First-principles data

Ta4W18AsP (space group P4mm) by GGA-PBEsol -> bulk modulus B_0 283 GPa
LuPt2Cu (space group P4/mmm) by r²SCAN -> bulk modulus B_0 172 GPa
MnSiZr (space group P-62m, No. 189) by r²SCAN -> bulk modulus B_0 129 GPa
LaPt (space group P6_3/mmc, No. 194) by r²SCAN -> bulk modulus B_0 87 GPa